We ran r2SCAN on Co2FeEr2 (space group Cmce) and found that its shear modulus μ is 28 GPa and its Young modulus is 77 GPa. When Ga5As3Se3 (space group Pmm2) is calculated with r2SCAN, the net spin moment is 0.00 Bohr magnetons per atom.